Computed values

[r2SCAN+rVV10] SiH2I2 on fluorinated TiO2(101) (anatase) carrying 5.2 terminal F and 5.2 bridging F per square nanometre, coverage 0.86 per nm², intact (remark: not checked against measurements; at best metastable, as a reacted form is lower in r2SCAN+rVV10): adsorption energy (negative if bound) = -0.44 eV
[ωB97M-V//r2SCAN+rVV10] EtSH adsorbed on GaN(10-10), with one OH on each top Ga and one H on each top N, coverage 1.01 per nm², intact (remark: not checked against measurements): adsorption energy (negative if bound) = -0.53 eV
[RPBE//rev-vdW-DF2] cyclo-[C(CHCH3)CHCHCHCH] on Al-terminated NiAl(100) (remark: the same calculation in rev-vdW-DF2 missed its lab check): adsorption energy (negative if bound) = -1.95 eV, formation energy (against CH4(g) and H2(g)) = 7.08 eV
[r2SCAN+rVV10] aniline adsorbed on bare α-Al2O3(1-102), coverage 0.82 per nm², intact: adsorption energy (negative if bound) = -1.97 eV
[RPBE//rev-vdW-DF2] Si2H6 adsorbed on Rh(111) precovered with 9.9 F per nm², 1.01 nm² cell (remark: the same calculation in rev-vdW-DF2 missed its lab check on clean surfaces; it may split as it lands): adsorption energy (negative if bound) = -0.48 eV
[RPBE//rev-vdW-DF2] CH3OH adsorbed on a (111) iridium surface already carrying 1.9 acetylacetonate groups per square nanometer, 1.61 nm² cell, acac: acetylacetonate (remark: the same calculation in rev-vdW-DF2 missed its lab check on clean surfaces): adsorption energy (negative if bound) = 0.10 eV
[rev-vdW-DF2] MoO2F2 adsorbed on F-precovered Mo(110) with 10.7 F atoms per nm², 1.12 nm² cell (remark: this method missed its lab check on clean surfaces; the layer rearranges into a higher form than its reference, and a lower one may exist; the layer has a lower arrangement that the search missed): adsorption energy (negative if bound) = -3.07 eV
[rev-vdW-DF2] Ru(acac)2(CO)2 adsorbed on Ru(0001) precovered with 4.4 C2H5 per nm², 1.59 nm² cell, acac: acetylacetonate (remark: this method missed its lab check on clean surfaces; the layer rearranges into a higher form than its reference, and a lower one may exist; the search may have missed a lower arrangement of the layer): adsorption energy (negative if bound) = -1.41 eV, change in adsorption energy from the clean surface (positive if weaker) = 1.47 eV